First-principles data

H-adsorbed β-Ga2O3(010) (rearranged, initially bare, 14.6 atoms/nm²), 1.37 nm² slab cell | r2SCAN+rVV10 (remark: a rebuilt layer, which a real surface needn't reach; from a provisional projection) | arithmetic mean of the H-O ICOHP over added H atoms bonded to 1 O: -9.29 eV | mean ICOBI per H–O bond, added H with 1 O neighbors: 0.78
HF-exposed hydroxylated m-ZrO2(-111) (starting surface 4.5 bridging OH/nm², HF uptake 4.5 per nm²), 1.33 nm² slab cell | r2SCAN+rVV10 (remark: a rebuilt layer, which a real surface needn't reach; from a provisional projection) | arithmetic mean of the H-O ICOHP over added H atoms bonded to 1 O: -9.19 eV | mean ICOBI per H–O bond, added H with 1 O neighbors: 0.77
rearranged configuration of F-bearing a-HfO2 after HF adsorption at 6.7 molecules/nm², 1.20 nm² slab cell | r2SCAN+rVV10 (remark: a rebuilt layer, which a real surface needn't reach; from a provisional projection; one patch of a glass that a learned potential made) | arithmetic mean of the H-O ICOHP over added H atoms bonded to 1 O: -9.10 eV | mean ICOBI per H–O bond, added H with 1 O neighbors: 0.72
restructured a-SiO2 with OH groups after adsorption of 4.1 HCl molecules per nm², 1.45 nm² slab cell | r2SCAN+rVV10 (remark: a rebuilt layer, which a real surface needn't reach; from a provisional projection; one patch of a glass that a learned potential made) | arithmetic mean of the H-O ICOHP over added H atoms bonded to 1 O: -8.70 eV | mean ICOBI per H–O bond, added H with 1 O neighbors: 0.69
hydroxylated α-phase Al2O3(0001) with 15.3 bridging OH per nm², after adsorbing 0.7 HF per nm², 1.37 nm² slab cell | r2SCAN+rVV10 (remark: a rebuilt layer, which a real surface needn't reach; from a provisional projection) | arithmetic mean of the H-O ICOHP over added H atoms bonded to 1 O: -9.12 eV | mean ICOBI per H–O bond, added H with 1 O neighbors: 0.82
initially bare (111)-oriented bixbyite In2O3 after a surface uptake of 10.1 × 10¹⁴ H atoms/cm², 1.78 nm² slab cell | r2SCAN+rVV10 (remark: a rebuilt layer, which a real surface needn't reach; electrons probably enter the slab's conduction band, so it's sensitive to the cell and method; from a provisional projection) | arithmetic mean of the H-O ICOHP over added H atoms bonded to 1 O: -9.25 eV | mean ICOBI per H–O bond, added H with 1 O neighbors: 0.80